AgGa2AsS2 (Pnnm, No. 58) was studied in r2SCAN, where its volume equals 22 Å^3/atom. Within HSE06, CuSiO3 (Pnma, No. 62) (temperature: 300) (remark: without scattering by spins) is found to have a HSE06 BTE lattice thermal conductivity κL in the best-conducting direction at room temperature of 20.69 W m⁻¹ K⁻¹, an average isotopically pure lattice thermal conductivity at room temperature (BTE, HSE06) of 13.78 W m⁻¹ K⁻¹, a phonon thermal conductivity along a at room temperature from the BTE with HSE06 force constants of 20.69 W m⁻¹ K⁻¹, a HSE06 phonon thermal conductivity in the b direction at room temperature from Boltzmann transport theory of 10.12 W m⁻¹ K⁻¹ and a κL,c (300 K, BTE, HSE06) of 9.79 W m⁻¹ K⁻¹. Within r²SCAN+U with independent particles and r²SCAN+U's gap, where absorption reaches 1 per μm, Sm2CuFeO6 (P21/c) (remark: by direct transitions alone, 0.23 eV above the indirect gap) is found to have an absorption onset (α = 1 μm⁻¹) of 0.92 eV. ScTa3O6 (P6322, No. 182) was studied in HSE06, where its calculated bandgap energy equals 2.1 eV. Fe2Co (I4/mmm, No. 139) was studied in r2SCAN, where its volumetric mass density equals 8.22 g cm⁻³, its energy relative to the most stable decomposition products equals -1 meV per atom, its cohesive energy equals 4.84 eV atom⁻¹ and its DOS at the Fermi level equals 0.30 per eV per atom. Within PBEsol, Cs2RbBi2NbV2O12 (C2/c, No. 15) is found to have a calculated bandgap energy of 3.0 eV. Within r2SCAN, the (100) face of Mg3PdP2 (P-4m2, No. 115) is found to have a surface energy per unit area of 0.7 J/m2. Within r²SCANh, rock-salt SrTe (Fm-3m) is found to have a volume of 38 Å^3/atom. Lu2O2Se (P63/mmc, No. 194) was studied in DD-RSH-CAM with spin-orbit coupling, where its calculated smallest vertical gap relative to the band gap Eg, both from DD-RSH-CAM equals 0.00 eV. AgGaGe2AsP3 (P1, No. 1) was studied in HSE06, where its calculated bandgap energy equals 0.9 eV. Be6Al6C3Se5S4 (P2, No. 3) was studied in r2SCAN, where its volumetric mass density equals 3.36 g cm⁻³, its energy relative to the most stable decomposition products equals 23 meV per atom and its cohesive energy equals 4.65 eV atom⁻¹. FeV3O8 (P1, No. 1) was studied in HSE06, on the structure from r²SCAN+U, of the electrons alone, at long wavelengths, where its index of refraction (n) equals 2.645 and its refractive index anisotropy (Δn) equals 0.274. Within r²SCAN+rVV10, GaAl3Sb4 (P-43m, No. 215) is found to have a volumetric mass density of 4.56 g cm⁻³, an energy relative to the most stable decomposition products of 2 meV per atom and a cohesive energy of 3.41 eV atom⁻¹. Li6BP(PO4)2 (Imm2, No. 44) was studied in r²SCAN+rVV10, where its heat of formation equals -2.3 eV atom⁻¹. Within r²SCAN's bands fitted to HSE06's (with spin-orbit coupling), half-Heusler NbCoGe (temperature: 300, bands: hse06, carriers: holes, doping: 19) is found to have an Eg used (HSE06+SOC) of 1.62 eV. Within a learned potential, quasi-harmonic to first order, on a structure that the potential relaxed and DFT didn't, CaHf3B8 (P6/mmm, No. 191) is found to have an αc (300 K, MLIP) of 6.8 ppm/K. Within derived from Boltzmann transport at a constant relaxation time (r²SCAN's bands fitted to HSE06's, with spin-orbit coupling), and from Boltzmann transport with scattering in proportion to the density of states (r²SCAN's bands fitted to HSE06's, with spin-orbit coupling), HgTe (F-43m) is found to have a zero-doping Seebeck coefficient α at room temperature on which the constant-τ and τ⁻¹ ∝ DOS models agree of -61 uV/K. Ba2HfTiO6 (Fm-3m, No. 225) was studied in r2SCAN, where its G equals 112 GPa and its modulus of elasticity in tension equals 277 GPa. Within r²SCAN+D4, Mg2Hf2Te4IBr3 (P3m1, No. 156) is found to have a volume of 31 Å^3/atom. LiNbO3 (R3) was studied in HSE06, where its calculated bandgap energy equals 4.7 eV. Experimentally, LiNbO3 (R3c) has an optical gap of 3.79 eV. Mg2BeS3 (Imm2, No. 44) was studied in r2SCAN, where its heat of formation equals -1.4 eV atom⁻¹. AgPdCrO4 (P4122, No. 91) was studied in r²SCAN+U, where its volumetric mass density equals 6.58 g cm⁻³ and its energy relative to the most stable decomposition products equals 46 meV per atom. Within r2SCAN, V5Ge3 (I4/mcm) is found to have a magnetic moment per atom of 0.0 μ_B/atom. Within r2SCAN, the (112) face of Fe8Co7Ni (P4/mmm, No. 123) is found to have a work function φ of 4.7 eV.